(10-10)-oriented hexagonal As1 Co1 Ni1 surface (No. 189), film 10.4 angstroms in thickness
functional: HSE06
E_vac − EF: 4.85 eV

(0001)-oriented hexagonal Cu3 Si1 surface (No. 194), film 8.1 angstroms in thickness
functional: HSE06
remark: doubtful
E_vac − EF: 4.74 eV

(0 0 1)-oriented orthorhombic Co3 Fe1 Ge1 surface (No. 63), film 7.9 angstroms in thickness
functional: r2SCAN
E_vac − EF: 4.70 eV

(10-10)-oriented hexagonal Pd2 Pt1 Zn3 Zr3 surface (No. 189), film 6.2 angstroms in thickness
functional: LDA
E_vac − EF: 3.52 eV

(1 0 1)-oriented tetragonal P1 Sn1 Sr4 surface (No. 123), film 8.7 angstroms in thickness
functional: PBEsol
E_vac − EF: 1.98 eV

(1 0 0)-oriented tetragonal Hf2 Ni1 surface (No. 140), film 9.5 angstroms in thickness
functional: LDA
E_vac − EF: 3.48 eV

SiTe (R-3m), sheet, 3 layers
functional: r2SCAN+rVV10
remark: doubtful
E_vac − EF: 3.92 eV

(1 0 0)-oriented tetragonal Al5 Sc2 Zr1 surface (No. 139), film 4.1 angstroms in thickness
functional: mBEEF
E_vac − EF: 3.93 eV